Simulation summary

Within transition-state theory on r²SCAN+rVV10, the reaction Si-O + HF → Si-F + H-O of one molecule with one Si-O bond in a-SiO2 with a low mass density (one representative site, d(Si–O) = 1.61 Å, ∠Si–O–Si = 146°, attacked Si bound to 4 O, leaving O to 2 Si) (remark: not checked against measurements; the glass is a bond-switching model; may be several orders of magnitude too high; the attacked bond doesn't fully break; no tunnelling or back reaction) is found to have a log10 of the rate constant in s⁻¹ (once the molecule is beside the bond, 25 °C) of -8.2 and a log10 of the rate per bond in s⁻¹ (in equilibrium with the gas at 1 bar, 25 °C) of -9.4.